First-principles data

Formula & Symmetry & Method & Result \\
\hline
Sr₂AuIn₂ & C2/m & r²SCAN & average Bader charge of Sr 1.34 e; average Bader charge of Au -1.37 e; average Bader charge of In -0.66 e \\
ZrCoPdIn & F-43m & r²SCAN & average Bader charge of Zr 1.56 e; average Bader charge of Co -0.48 e; average Bader charge of Pd -1.18 e; average Bader charge of In 0.11 e \\
CaMg₂Pd₉ & P4/mmm & r²SCAN & average Bader charge of Ca 1.33 e; average Bader charge of Mg 1.62 e; average Bader charge of Pd -0.51 e \\
MgVAsO6 & P-31c & r²SCAN & average Bader charge of Mg 1.79 e; average Bader charge of V 2.38 e; average Bader charge of As 2.91 e; average Bader charge of O -1.18 e \\
ScCoGe₃ & Cmmm & r²SCAN & average Bader charge of Sc 1.60 e; average Bader charge of Co -0.63 e; average Bader charge of Ge -0.32 e \\
Rb₃KHg₂F₉ & P3̄m1 & r²SCAN & average Bader charge of Rb 0.92 e; average Bader charge of K 0.88 e; average Bader charge of Hg 1.44 e; average Bader charge of F -0.73 e \\
cubic perovskite CsYbF3 & Pm-3m & r²SCAN & average Bader charge of Cs 0.88 e; average Bader charge of Yb 1.70 e; average Bader charge of F -0.86 e \\
CuInS₂ & R3m & r²SCAN & average Bader charge of Cu 0.52 e; average Bader charge of In 1.26 e; average Bader charge of S -0.89 e \\